product complex of the gas-phase ligand exchange Ta((CH3)3CN)(N(CH3)2)3 + SiH(CH3)3 → TaH((CH3)3CN)(N(CH3)2)2 + Si(CH3)3(N(CH3)2), singlet by ωB97X-D3(BJ) => Ta–N distance (bond broken in the reaction) 2.38 Å, Ta-N MBO (bond broken on reaction) 0.31, Si–H distance (bond broken in the reaction) 2.66 Å, Si-H MBO (bond broken on reaction) 0.05, Ta–H distance (bond formed in the reaction) 1.85 Å, tantalum-hydrogen bond order from Mayer analysis for the bond that the reaction forms 0.92